| Formula | System | Functional | Remark | e²qQ/h (⁹¹Zr) [MHz] | EFG asymmetry parameter η | Spin density integrated over the atom's Voronoi cell [electrons] | net s-electron spin within the atom's projector augmented-wave sphere [electrons] | Spin-up minus spin-down p occupation in the atom's PAW sphere [electrons] | d-projected spin magnetization within the atom's PAW sphere [electrons] |
|---|---|---|---|---|---|---|---|---|---|
| monoclinic ZrO2 | carbon interstitial defect (C_i), charge -1, spin 1/2, about C1 symmetry, nucleus: Zr with 7 O at 2.13 to 2.33 Å and 1 C at 2.19 Å, 2.19 Å from the atom with the most spin | hybrid DFT (HSE06) | this charge is never the stable one | -20.8 | 0.42 | 0.025 | 0.003 | 0.001 | 0.012 |